At the r2SCAN-D4//ωB97X-D3(BJ) level, the gas-phase dissociation Y(NEtMe)2(OH) → Y(NEtMe)2 + OH (remark: not checked against measurements) shows a 0 K bond dissociation energy of 5.25 eV. According to CCSD(T)//ωB97X-D3(BJ), the gas-phase dissociation Sc(NH2)(OEt)2 → Sc(OEt)2 + NH2 (remark: not checked against measurements) has a 0 K bond dissociation energy of 4.29 eV.